Simulation summary

| formula | space group | method | result |
|---|---|---|---|
| Tb2Pt9Ge3 | C2/c | r2SCAN meta-GGA | energy of formation -0.84 eV per atom |
| CaAuGa | P-6m2 | r2SCAN meta-GGA | elastic constant (C11) 140 GPa; elastic constant (C12) 67.4 GPa; elastic constant (C13) 42.0 GPa; elastic constant (C33) 57.7 GPa; elastic constant (C44) 33.6 GPa |
| Ca3In2Ga9 | Immm | r2SCAN meta-GGA | interband ε2 (3 eV) 18; interband ε2 (5 eV) 4.8 |
| monoclinic Pd3AgSe6 | P21/m | r2SCAN meta-GGA | states at the Fermi level 0.25 per eV per atom |